Computed values

Q: What does RPBE//r²SCAN+rVV10 give for the etch step (*Ge)(*Si)(*SiCl)SiCl + HCl(g) → (*Ge)(*SiCl)SiCl2 + *SiH (HCl breaking the Si-Si back bond; Ge in place of one of the site's Si neighbours) on (2×1) Si(100) with one chlorine atom chemisorbed on each atom of the surface dimers (1.18 nm² cell) (remark: not checked against measurements)?
A: The adsorption energy before reaction (negative if bound) is 0.07 eV and the reaction energy (from the separated reactants to the product) is 0.90 eV.

Q: What does RPBE//r²SCAN+rVV10 give for the etch step (*O)3HfF + HCl(g) → (*O)2HfClF···*OH (HCl adding across the Hf-O back bond; Hf in place of the reacting Si atom) on α-cristobalite SiO2 cut along the (101) plane and hydroxylated to 4.9 Q³ Si–OH groups per nm² (1.63 nm² cell) (remark: not checked against measurements; a lower adsorbed state, with the proton already passed, may exist)?
A: The adsorption energy before reaction (negative if bound) is 0.01 eV.

Task: estimate the RPBE//r²SCAN+rVV10 result for the reaction SiH3(g) + H* → SiH4(g) (abstraction by a radical) at a surface Ge atom next to Ge on H-covered Si(001)-2×1 (2.36 nm² cell) (remark: not checked against measurements).
Answer: adsorption energy before reaction (negative if bound) 0.18 eV, reaction energy (from the separated reactants to the separated products) -0.86 eV, reaction energy (from the separated reactants to the adsorbed products, before desorption) -0.68 eV and desorption energy of the gaseous product -0.18 eV